Calculated properties

GaIrRuV (110) surface [F-43m], 8.5 Å film | DFT-r2SCAN | net magnetization: 0.1 μB/atom
Ni7Li5 [Pmm2] | DFT-HSE06 | net magnetization: 0.4 μB/atom
OsCrKO₆ (11-20) surface [P312], 7.6 Å film | DFT-PBEsol (remark: not the ground state) | net magnetization: 0.1 μB/atom
CoCaF₄ (001) surface [I4₁/a], 5.5 Å film | DFT-PBEsol | net magnetization: 0.5 μB/atom
Ni₃MnMg₂ (10-10) surface [P6₃/mmc], 4.2 Å film | DFT-PBEsol | net magnetization: 0.7 μB/atom
PdPtCo₂ (110) surface [P4/mmm], 3.7 Å film | DFT-HSE06 (remark: doubtful: the cells may be in different spin or electronic states, so their differences needn't come from the stated change) | net magnetization: 1.4 μB/atom
TaMnGe [P-62m], (10-10) surface, 11.1 Å film | DFT-PBEsol | net magnetization: 0.5 μB/atom
Al₂Co₂Ti (11-20) surface [R3m], 8.2 Å film | mBEEF (remark: doubtful: the cells may differ in a second way, such as a distortion that only some of them made, so their differences needn't come from the stated change) | net magnetization: 0.4 μB/atom
NbCrSrBaO₆ [F-43m] | WC (remark: not the ground state) | net magnetization: 0.3 μB/atom
MnFe2Ni3 [C2/m] | r2SCAN+rVV10 | net magnetization: 1.9 μB/atom
Cu₈Fe [I4/mmm] | DFT-PBEsol (remark: not the ground state) | net magnetization: 0.3 μB/atom
MnUBa₂S₅O [I4mm] | DFT-PBEsol | net magnetization: 0.5 μB/atom
CrW₃B₄ (100) surface [Imm2], 4.6 Å film | DFT-r2SCAN | net magnetization: 0.2 μB/atom
Cr₂TeO₆ (001) surface [P4₂/mnm], 4.6 Å film | HSE03 | net magnetization: 0.7 μB/atom
WMoRh₂O₁₀ [Pmm2] | DFT-PBEsol (remark: doubtful) | net magnetization: 0.0 μB/atom
FeNb₂ [I4/mmm] | r2SCAN+rVV10 | net magnetization: 0.3 μB/atom